Computed values

| crystal | space group | functional | ΔH<sub>f</sub> [eV per atom] |
|---|---|---|---|
| Fe4 Ni3 | P-1, no. 2 | r2SCAN | -0.06 |
| Cr8 Mn3 S16 Zn1 | R3m, no. 160 | r2SCAN | -1.10 |
| Al1 Zn1 Zr2 | Cmmm, no. 65 | r2SCAN | -0.38 |
| NaCrPo2 | P-3m1 | r²SCAN+rVV10 | -0.50 |
| Ag1 Ga5 Mg2 | I4/mmm, no. 139 | r2SCAN | 0.02 |
| CsNa2TlI4 | P2/m | r²SCAN+rVV10 | -1.32 |
| BaCuUS4 | P21/m | r2SCAN | -1.59 |
| Cu2 Mg3 Sr1 | P6/mmm, no. 191 | r2SCAN | -0.03 |
| Co1 Te2 Y5 | Pnma, no. 62 | r²SCAN+rVV10 | -0.83 |
| Bi5 In1 Sr8 | I-4, no. 82 | r²SCAN+rVV10 | -0.99 |
| F2 Hg1 In1 Tl1 | P2<sub>1</sub>/m, no. 11 | r²SCAN+rVV10 | -1.47 |
| CrFe6B2 | Immm | r2SCAN | -0.01 |
| Bi2 Cd1 O6 Pt1 | R3, no. 146 | r2SCAN | -1.06 |
| Au1 La1 Sr1 Te3 | Pnma, no. 62 | r²SCAN+rVV10 | -1.46 |
| ordered CuBr<sub>0.5</sub>Cl<sub>0.5</sub> | I-42d, no. 122 | r2SCAN | -0.44 |
| Nb2RuAu | P4/mmm | r2SCAN | -0.20 |